Simulation summary

perovskite-type SrTiO₃ in which lanthanum replaces 1 of the strontium atoms and aluminum replaces 1 of the titanium atoms in 4 formula units, lowest-energy ordering found, film strained +3% biaxially in the (001) plane, symmetry P1, pseudocubic axes chosen so that a ≤ b / PBEsol on r2SCAN+rVV10 geometries (remark: this method missed its lab check; for one orientation of the dopants) / clamped-ion permittivity ε∞,a: 5.49 / ion-clamped dielectric constant along b: 5.47 / cc component of the high-frequency dielectric tensor ε∞: 5.66
perovskite BaZrO3, (001) film at -3% biaxial strain, space group I4/mcm, pseudocubic axes a ≤ b / DFT (LDA) (remark: the same calculation in PBEsol on the r2SCAN+rVV10 structure missed its lab check) / clamped-ion permittivity ε∞,a: 4.95 / ion-clamped dielectric constant along b: 4.95 / cc component of the high-frequency dielectric tensor ε∞: 5.02
rutile-structured TiO₂ with Ti-site Ge substitution (1 in 8 f.u.), (110) film at +2% biaxial strain, space group Cm, the ideal rutile cell's axes a ≤ b / DFT-PBEsol (remark: the same calculation in PBEsol on the r2SCAN+rVV10 structure missed its lab check; for one orientation of the dopants) / clamped-ion permittivity ε∞,a: 6.65 / ion-clamped dielectric constant along b: 6.65 / cc component of the high-frequency dielectric tensor ε∞: 7.96
anatase polymorph of TiO₂ doped substitutionally with 2 Y (for Ti) and interstitially with 2 Li per 8 formula units, space group P1̄, lowest-energy configuration sampled, fully relaxed at zero pressure, a ≤ b in the parent anatase frame / PBEsol on r2SCAN+rVV10 geometries (remark: this method missed its lab check; the anatase cell is partly reconstructed) / clamped-ion permittivity ε∞,a: 5.85 / ion-clamped dielectric constant along b: 5.48 / cc component of the high-frequency dielectric tensor ε∞: 5.23
LaGaO₃ perovskite, SG Pnma, σij = 0, pseudocubic a ≤ b ≤ c / DFT-PBEsol (remark: the same calculation in PBEsol on the r2SCAN+rVV10 structure missed its lab check) / clamped-ion permittivity ε∞,a: 5.00 / ion-clamped dielectric constant along b: 5.09 / cc component of the high-frequency dielectric tensor ε∞: 5.09
rutile-structured TiO₂ with Ti-site co-substitution of 1 Gd and 1 Ta per 8-f.u. supercell, energetically most favorable arrangement found, stress-free (P1), referred to the ideal rutile cell with a ≤ b / PBEsol on r2SCAN+rVV10 geometries (remark: this method missed its lab check) / clamped-ion permittivity ε∞,a: 6.19 / ion-clamped dielectric constant along b: 6.17 / cc component of the high-frequency dielectric tensor ε∞: 7.21
anatase TiO2 with 2 Sr for Ti and 2 O vacancies in 8 formula units, lowest arrangement found, stress-free, space group P-1, the ideal anatase cell's axes a ≤ b / PBEsol on r2SCAN+rVV10 geometries (remark: this method missed its lab check; the anatase cell is probably only metastable; the anatase cell is partly reconstructed) / clamped-ion permittivity ε∞,a: 4.56 / ion-clamped dielectric constant along b: 4.21 / cc component of the high-frequency dielectric tensor ε∞: 4.67
rutile TiO2, (100) film at +0.5% biaxial strain, space group Pnnm, the ideal rutile cell's axes / DFT (LDA) (remark: the same calculation in PBEsol on the r2SCAN+rVV10 structure missed its lab check) / clamped-ion permittivity ε∞,a: 7.44 / ion-clamped dielectric constant along b: 7.52 / cc component of the high-frequency dielectric tensor ε∞: 8.89
LaScO₃ perovskite, P21/m film in (001) orientation, strained +1% along both in-plane directions, a ≤ b in the pseudocubic basis / PBEsol on r2SCAN+rVV10 geometries (remark: this method missed its lab check) / clamped-ion permittivity ε∞,a: 5.12 / ion-clamped dielectric constant along b: 4.98 / cc component of the high-frequency dielectric tensor ε∞: 5.13
perovskite SrTiO3 with 2 N for O and 1 O vacancy in 4 formula units, lowest arrangement found, stress-free, space group P1, pseudocubic axes a ≤ b ≤ c / DFT-PBEsol (remark: the same calculation in PBEsol on the r2SCAN+rVV10 structure missed its lab check) / clamped-ion permittivity ε∞,a: 5.97 / ion-clamped dielectric constant along b: 6.34 / cc component of the high-frequency dielectric tensor ε∞: 6.18
perovskite SrTiO3 with 4 Ca for Sr in 8 formula units, one quasi-random cell, (001) film at -1% biaxial strain, space group Pm, pseudocubic axes a ≤ b / DFT-PBEsol (remark: the same calculation in PBEsol on the r2SCAN+rVV10 structure missed its lab check; for one orientation of the dopants) / clamped-ion permittivity ε∞,a: 6.18 / ion-clamped dielectric constant along b: 6.23 / cc component of the high-frequency dielectric tensor ε∞: 5.76
rutile-structured TiO₂ with 1 beryllium substituted for titanium and 1 missing oxygen atom per 8 formula units, energetically most favorable arrangement found, stress-free (P1), referred to the ideal rutile cell with a ≤ b / DFT-PBEsol (remark: the same calculation in PBEsol on the r2SCAN+rVV10 structure missed its lab check) / clamped-ion permittivity ε∞,a: 5.86 / ion-clamped dielectric constant along b: 5.85 / cc component of the high-frequency dielectric tensor ε∞: 6.69
anatase TiO2 with 2 Al for Ti and 1 O vacancy in 8 formula units, lowest arrangement found, (001) film at 0% biaxial strain, space group P-1, the ideal anatase cell's axes a ≤ b / DFT (LDA) (remark: the same calculation in PBEsol on the r2SCAN+rVV10 structure missed its lab check; the anatase cell is partly reconstructed; its symmetry isn't settled) / clamped-ion permittivity ε∞,a: 5.54 / ion-clamped dielectric constant along b: 5.61 / cc component of the high-frequency dielectric tensor ε∞: 5.64
TiO₂ with a rutile-type crystal structure, (110) film strained 50% of the way to the lattice of RuO2, space group Cmm2, the ideal rutile cell's axes a ≤ b / DFT-PBEsol (remark: the same calculation in PBEsol on the r2SCAN+rVV10 structure missed its lab check) / clamped-ion permittivity ε∞,a: 7.42 / ion-clamped dielectric constant along b: 7.42 / cc component of the high-frequency dielectric tensor ε∞: 8.32
rutile-phase TiO₂ containing 1 Al in place of Ti and 1 F in place of O per 8 formula units, lowest-energy arrangement identified, zero stress, space group Cm (No. 8), axes of the ideal rutile cell with a ≤ b / DFT-PBEsol (remark: the same calculation in PBEsol on the r2SCAN+rVV10 structure missed its lab check) / clamped-ion permittivity ε∞,a: 6.25 / ion-clamped dielectric constant along b: 6.25 / cc component of the high-frequency dielectric tensor ε∞: 7.35
perovskite SrTiO3 with 7 Ba for Sr in 8 formula units, one quasi-random cell, stress-free, space group R3m, pseudocubic axes a ≤ b ≤ c / PBEsol on r2SCAN+rVV10 geometries (remark: this method missed its lab check) / clamped-ion permittivity ε∞,a: 5.98 / ion-clamped dielectric constant along b: 5.98 / cc component of the high-frequency dielectric tensor ε∞: 5.98
rock-salt MgO, stress-free, space group Fm-3m, pseudocubic axes a ≤ b ≤ c / DFT (LDA) (remark: the same calculation in PBEsol on the r2SCAN+rVV10 structure missed its lab check) / clamped-ion permittivity ε∞,a: 3.11 / ion-clamped dielectric constant along b: 3.11 / cc component of the high-frequency dielectric tensor ε∞: 3.11
Ti-site co-substituted SrTiO₃ perovskite (1 Mg + 2 Nb, 8-f.u. cell), lowest-energy configuration found, zero stress, space group P1, pseudocubic axes with a ≤ b ≤ c / DFT (LDA) (remark: the same calculation in PBEsol on the r2SCAN+rVV10 structure missed its lab check) / clamped-ion permittivity ε∞,a: 5.73 / ion-clamped dielectric constant along b: 5.73 / cc component of the high-frequency dielectric tensor ε∞: 5.65
periodic stack of TiO₂ and HfO₂ (100) layers sharing one rutile lattice, 3/3 cation-layer stacking, stress-free, P2 symmetry, ideal rutile axes / DFT-PBEsol (remark: the same calculation in PBEsol on the r2SCAN+rVV10 structure missed its lab check) / clamped-ion permittivity ε∞,a: 5.55 / ion-clamped dielectric constant along b: 5.71 / cc component of the high-frequency dielectric tensor ε∞: 6.01
Ruddlesden-Popper Sr2ZrO4, (001) film at +2% biaxial strain, space group P42/ncm, the ideal Ruddlesden-Popper cell's axes a ≤ b / DFT (LDA) (remark: the same calculation in PBEsol on the r2SCAN+rVV10 structure missed its lab check) / clamped-ion permittivity ε∞,a: 4.21 / ion-clamped dielectric constant along b: 4.21 / cc component of the high-frequency dielectric tensor ε∞: 4.14